crystal  system  method  remark  Zn 1s XPS binding energy shift (initial-state approximation) referenced to the mean of all Zn sites in the defect-free film [eV]  initial-state zinc 1s core-electron binding energy minus that of the same atom without the defect [eV]
amorphous gallium zinc oxide with an atomic Ga:Zn ratio of 2:1  Zn atom (bonded to 4 O; 3.15 Å from the defect) at interstitial H (charge +1; as a hydroxyl; nearest metals Ga at 2.4 Å, Ga at 2.6 Å, Zn at 2.6 Å, Ga at 2.6 Å and Zn at 3.2 Å)  r²SCAN  not checked against measurements; a learned potential made the glass; without the cell's charged background, about 0.2 eV higher per unit of positive charge; with the core hole its sign may differ  0.00  0.10
amorphous indium zinc oxide with an atomic In:Zn ratio of 1:5  Zn atom (bonded to 4 O; 3.52 Å from the defect) at interstitial H (charge -1; as a hydroxyl; nearest metals Zn at 2.0 Å, Zn at 2.3 Å, Zn at 2.5 Å, Zn at 2.5 Å and Zn at 2.8 Å)  r²SCAN  not checked against measurements; a learned potential made the glass; it may ionize in a larger cell; metals trap two of the electrons, and in HSE06 such forms are almost never as stable as charge +1; without the cell's charged background, about 0.2 eV higher per unit of positive charge; with the core hole its sign may differ  -0.15  -0.24
amorphous indium zinc oxide with an atomic In:Zn ratio of 1:3  Zn atom (bonded to 4 O; 3.64 Å from the defect) at an O vacancy with one H 3.7 Å away (charge -1; as H on metal; the missing O was bonded to 4 Zn; the metals nearest to the vacant site are Zn at 1.3 Å, Zn at 1.7 Å, Zn at 1.7 Å, Zn at 2.8 Å and In at 3.3 Å)  r²SCAN  not checked against measurements; a learned potential made the glass; it may ionize in a larger cell; metals trap two of the electrons, and in HSE06 such forms are almost never as stable as charge +1; includes a lasting rearrangement of the glass; without the cell's charged background, about 0.2 eV higher per unit of positive charge; with the core hole its sign may differ  0.18  -0.13
amorphous gallium zinc oxide with an atomic Ga:Zn ratio of 1:1  Zn atom (bonded to 5 O; to 4 O without the defect; 3.97 Å from the defect) at interstitial H (charge -1; as a hydroxyl; nearest metals Zn at 2.2 Å, Zn at 2.4 Å, Ga at 2.5 Å, Ga at 3.0 Å and Ga at 3.0 Å)  r²SCAN  not checked against measurements; a learned potential made the glass; metals trap two of the electrons; includes a lasting rearrangement of the glass; without the cell's charged background, about 0.2 eV higher per unit of positive charge; with the core hole its sign may differ  -0.12  -0.19
amorphous InGaZnO_x (In/Ga/Zn molar ratio 5/1/6)  Zn atom (bonded to 4 O; 3.97 Å from the defect) at interstitial H (charge -1; as a hydroxyl; nearest metals Zn at 2.3 Å, Zn at 2.4 Å, Zn at 2.5 Å, In at 2.9 Å and Zn at 2.9 Å)  r²SCAN  not checked against measurements; a learned potential made the glass; it may ionize in a larger cell; metals trap two of the electrons, and in HSE06 such forms are almost never as stable as charge +1; includes a lasting rearrangement of the glass; without the cell's charged background, about 0.2 eV higher per unit of positive charge; with the core hole its sign may differ  0.01  -0.19
low-density amorphous InGaZnO4 (5.24 g/cm³)  Zn atom (bonded to 3 O; to 4 O without the defect; 1.80 Å from the defect) at an O vacancy with one H 2.5 Å away (charge -1; as H on metal; the missing O was bonded to 2 In and 2 Zn; the metals nearest to the vacant site are In at 1.7 Å, Zn at 1.8 Å, In at 2.1 Å, Zn at 2.3 Å and Ga at 3.4 Å)  r²SCAN  not checked against measurements; a learned potential made the glass; it may ionize in a larger cell; metals trap two of the electrons, and in HSE06 such forms are almost never as stable as charge +1; without the cell's charged background, about 0.2 eV higher per unit of positive charge; with the core hole its sign may differ  0.68  0.54
amorphous InGaZnO_x (In/Ga/Zn molar ratio 3/1/2)  Zn atom (with a share of the trapped electrons; neighbours O at 1.92, 2.08 and 2.21 Å; nearest metal Ga at 2.47 Å; 2.64 Å from the defect) at interstitial H (charge -1; as a hydroxyl; nearest metals Ga at 2.3 Å, Zn at 2.6 Å, In at 2.7 Å, Ga at 2.8 Å and In at 2.8 Å)  r²SCAN  not checked against measurements; a learned potential made the glass; it may ionize in a larger cell; metals trap two of the electrons, and in HSE06 such forms are almost never as stable as charge +1; without the cell's charged background, about 0.2 eV higher per unit of positive charge; with the core hole its sign may differ  0.53  0.38
amorphous InGaZnO_x (In/Ga/Zn molar ratio 2/1/2)  Zn atom (bonded to 4 O; 3.95 Å from the defect) at an O vacancy holding one H (charge -1; as H on metal; the missing O was bonded to 1 In, 1 Ga and 1 Zn; nearest metals Ga at 1.5 Å, Zn at 1.9 Å, In at 2.0 Å, Zn at 3.4 Å and Zn at 3.7 Å)  r²SCAN  not checked against measurements; a learned potential made the glass; it may ionize in a larger cell; metals trap two of the electrons, and in HSE06 such forms are almost never as stable as charge +1; without the cell's charged background, about 0.2 eV higher per unit of positive charge; with the core hole its sign may differ  0.08  0.07
amorphous gallium zinc oxide with an atomic Ga:Zn ratio of 1:2  Zn atom (bonded to 3 O and 1 H; to 4 O without the defect; 1.69 Å from the defect) at an O vacancy with one H 3.9 Å away (charge -1; as H on metal; the missing O was bonded to 4 Zn; the metals nearest to the vacant site are Zn at 1.6 Å, Zn at 1.8 Å, Zn at 1.9 Å, Zn at 2.1 Å and Zn at 2.9 Å)  r²SCAN  not checked against measurements; a learned potential made the glass; it may ionize in a larger cell; metals trap two of the electrons, and in HSE06 such forms are almost never as stable as charge +1; without the cell's charged background, about 0.2 eV higher per unit of positive charge; with the core hole its sign may differ  0.28  0.38
amorphous InGaZnO_x (In/Ga/Zn molar ratio 3/2/1)  Zn atom (bonded to 4 O; 2.47 Å from the defect) at interstitial H (charge -1; as a hydroxyl; nearest metals Zn at 2.2 Å, Zn at 2.4 Å, Zn at 2.5 Å, In at 3.0 Å and In at 3.1 Å)  r²SCAN  not checked against measurements; a learned potential made the glass; the structure isn't a minimum in HSE06; it may ionize in a larger cell; metals trap two of the electrons, and in HSE06 such forms are almost never as stable as charge +1; without the cell's charged background, about 0.2 eV higher per unit of positive charge; with the core hole its sign may differ  -0.04  0.10
amorphous InGaZnO_x (In/Ga/Zn molar ratio 2/1/3)  Zn atom (bonded to 5 O; 3.80 Å from the defect) at an O vacancy holding one H (charge -1; as H on metal; the missing O was bonded to 2 In and 2 Zn; nearest metals Zn at 1.5 Å, In at 1.7 Å, Zn at 2.1 Å, In at 2.5 Å and In at 3.5 Å)  r²SCAN  not checked against measurements; a learned potential made the glass; it may ionize in a larger cell; metals trap two of the electrons, and in HSE06 such forms are almost never as stable as charge +1; without the cell's charged background, about 0.2 eV higher per unit of positive charge; with the core hole its sign may differ  0.22  0.12
amorphous indium zinc oxide with an atomic In:Zn ratio of 1:2  Zn atom (bonded to 4 O and 1 H; to 5 O without the defect; 1.93 Å from the defect) at an O vacancy holding two H (charge 0; as two H on metals; the missing O was bonded to 2 In and 2 Zn; nearest metals In at 2.1 Å, Zn at 2.2 Å, Zn at 2.4 Å, In at 2.8 Å and Zn at 3.0 Å)  r²SCAN  not checked against measurements; a learned potential made the glass; includes a lasting rearrangement of the glass; with the core hole its sign may differ  0.21  0.45
amorphous indium zinc oxide with an atomic In:Zn ratio of 1:1  Zn atom (bonded to 4 O; 2.51 Å from the defect) at an O vacancy with one H 4.2 Å away (charge +1; as H on metal; the missing O was bonded to 3 In and 1 Zn; the metals nearest to the vacant site are In at 2.0 Å, In at 2.3 Å, In at 2.5 Å, Zn at 2.6 Å and Zn at 2.6 Å)  r²SCAN  not checked against measurements; a learned potential made the glass; without the cell's charged background, about 0.2 eV higher per unit of positive charge; with the core hole its sign may differ  0.30  0.20
amorphous InGaZnO_x (In/Ga/Zn molar ratio 1/1/4)  Zn atom (bonded to 4 O; 2.64 Å from the defect) at interstitial H (charge -1; as a hydroxyl; nearest metals Zn at 2.4 Å, Ga at 2.6 Å, Zn at 2.6 Å, Ga at 2.7 Å and Zn at 2.8 Å)  r²SCAN  not checked against measurements; a learned potential made the glass; the structure isn't a minimum in HSE06; it may ionize in a larger cell; metals trap two of the electrons, and in HSE06 such forms are almost never as stable as charge +1; includes a lasting rearrangement of the glass; without the cell's charged background, about 0.2 eV higher per unit of positive charge; with the core hole its sign may differ  0.20  0.67
amorphous In-Zn oxide (In:Zn = 5:1)  Zn atom (with a share of the trapped electrons; neighbours O at 1.94, 1.96 and 2.06 Å; nearest metal In at 2.65 Å; 4.12 Å from the defect) at interstitial H (charge -1; as a hydroxyl; nearest metals In at 2.5 Å, In at 2.6 Å, In at 2.6 Å, In at 2.8 Å and In at 2.9 Å)  r²SCAN  not checked against measurements; a learned potential made the glass; it may ionize in a larger cell; metals trap two of the electrons, and in HSE06 such forms are almost never as stable as charge +1; without the cell's charged background, about 0.2 eV higher per unit of positive charge; with the core hole its sign may differ  0.53  0.33
amorphous indium zinc oxide with an atomic In:Zn ratio of 2:1  Zn atom (bonded to 5 O; 2.85 Å from the defect) at interstitial H (charge -1; as H on metal; nearest metals Zn at 1.9 Å, In at 2.0 Å, Zn at 2.1 Å, Zn at 2.8 Å and In at 3.3 Å)  r²SCAN  not checked against measurements; a learned potential made the glass; usually not the lowest form at this charge; without the cell's charged background, about 0.2 eV higher per unit of positive charge; with the core hole its sign may differ  -0.04  -0.05